DFT results

HISS run on SeTe7TiZr3 (P3m1) finished: density of states within about 0.4 eV of the Fermi energy = 0.184 states/eV per atom
r²SCAN+rVV10 run on Ca2FeO3Br (P4/nmm), sheet, 1 layer (remark: not the ground state) finished: density of states within about 0.2 eV of the Fermi energy = 0.085 states/eV per atom, spin polarisation near the Fermi level = -25.47 %, maximum atom-resolved spin moment = 3.753 μ_B
r²SCAN+SOC run on BaCa2LaNi (P4/mmm), neutral La-on-Ba antisite, 30-atom cell finished: density of states within about 0.4 eV of the Fermi energy = 0.920 states/eV per atom
HSE06 run on Pb2SSc6 (P-3m1) finished: density of states within about 0.4 eV of the Fermi energy = 0.733 states/eV per atom